## O/H:Ge(100)-(2×1) (one H on every dimer atom, 18.8 O nm⁻²), removal of one surface atom as Ge(g), simulation cell with a 1.28 nm² cross-section parallel to the surface
HSE06//r2SCAN+rVV10 results
remark: not checked against measurements; a rebuilt layer, which a real surface needn't reach; an upper bound
removal energy at the easiest site found, with any ligands taken from the surface: 5.48 eV

## 4H polytype SiC(11-20), adsorbed S coverage 7.5 nm⁻² on the initially clean surface, removal of one surface atom as SiS(g), simulation cell with a 1.07 nm² cross-section parallel to the surface
RPBE//r2SCAN+rVV10 results
remark: not checked against measurements; an upper bound
removal energy at the easiest site found, with any ligands taken from the surface: 4.30 eV